Simulation summary

diamond cubic Si [Fd-3m], Zn on Si's site next to interstitial Co, in its lowest form at each charge | DFT (r2SCAN) | relaxation volume at charge -1, Fermi level at the top of the valence band: 2.1 Å3 | relaxation volume in charge state -1 with the Fermi level at the conduction band minimum: 4.9 Å3 | rate of change of the formation energy with equibiaxial tensile strain in (001), charge -1, Fermi level at the top of the valence band: -16 meV/% | strain derivative of the defect formation energy for uniaxial stress along [110] (tensile strain positive), charge state -1, EF at the VBM, minimum over defect orientations: -18 meV/% | max ∂E_form/∂ε for [110] uniaxial stress, tension positive, maximum taken over orientations, charge state q = -1, εF = VBM: 3 meV/%
Ge-doped BAs (F-43m, 5.7×10²⁰ cm⁻³, 1.56% of B sites substituted), neutral dopants on a regular lattice, r2SCAN cell of the dopant-free crystal, SOC off | TASK on r²SCAN geometries (remark: the same calculation in HSE06 missed its lab check) | optical mass for the same number of electrons added to the frozen bands of the undoped host: 0.312 m₀ | unscreened plasma energy of the undoped host in the rigid-band approximation at the same electron concentration: 1.59 eV
amorphous 1:4:1 indium-gallium-zinc oxide, O atom (neighbours Ga at 1.79 Å (which has 4 O), In at 2.09 Å (5 O), In at 2.14 Å (4 O); 2.48 Å from the defect) at interstitial H (charge -1; as H on metal; nearest metals In at 1.9 Å, In at 2.1 Å, Ga at 2.8 Å, In at 3.0 Å and Ga at 3.0 Å) | HSE06 ΔSCF on r²SCAN geometries (remark: not checked against measurements; a learned potential made the glass; usually not the lowest form at this charge; without the cell's charged background, about 0.2 eV higher per unit of positive charge) | O 1s BE shift vs. mean O BE of the defect-free film: -0.69 eV
carbon [Fd-3m], diffusion of the In_C-V_C complex, path: the lowest for long-range travel, charge -2 | DFT (r2SCAN) (remark: depends on the cell's size; this method missed its lab check) | Em(ΔV/V0 = -1.5%, hydrostatic strain): 10.299 eV | Em(ΔV/V0 = +1.5%, hydrostatic strain): 9.771 eV | Em at -2% biaxial (001) in-plane strain, most favourable orientation: 9.832 eV | Em at +2% biaxial (001) in-plane strain, most favourable orientation: 9.022 eV | minimum hopping barrier among orientations at ε = -1% under uniaxial stress σ ∥ [110]: 9.884 eV | minimum hopping barrier among orientations at ε = +1% under uniaxial stress σ ∥ [110]: 9.941 eV